Computed values

The etch step (*O)2SiF(OH) + HF(g) + H2O(g) → (*O)2SiF2 + H2O(g) + H2O(g) (HF replacing OH, with H2O as the proton's relay) on amorphous SiO2 with 4.1 OH per nm² (at a site where one Si atom starts bonded to F at 1.59, O at 1.59, O at 1.61, O at 1.63 Å, 1.45 nm² cell) was studied in r²SCAN+rVV10 (remark: one patch of a glass that a learned potential made; one site of one small amorphous model; the reference surface relaxed to a lower form; the surface is metastable, as it has a lower form), where its length of the new Si-F bond in the product equals 1.58 Å.